{"formula": "reaction Ru(EtCp)(dmpd)* → Ru(cyclo[C(CHCH3)CHCHCHCH])(dmpd)* + H* on Ru(0001) precovered with 1.3 dmpd per nm²", "case": "1.59 nm² cell, dmpd: 2,4-dimethylpentadienyl", "xc": "rev-vdW-DF2", "d_TS(C-H), breaking bond [angstrom]": 1.42, "transition-state imaginary-mode wavenumber with immobile slab atoms, sign dropped [cm-1]": 791, "q_ads(TS), net Bader charge [e]": -0.23, "zero-point energy correction to the forward activation energy [eV]": -0.18}